Calculated properties

At the r2SCAN+rVV10 level, OH-covered m-ZrO2(001) with 7.5 nm⁻² bridge-bonded OH, after one-for-one Br-for-OH exchange of 5.6 OH nm⁻² (1.07 nm² cell) (remark: from a provisional projection) shows a mean Br-Zr ICOHP for added bromine bonded to 2 Zr of -2.83 eV and an avg. Br-Zr bond order from ICOBI, added Br on 2 Zr of 0.50.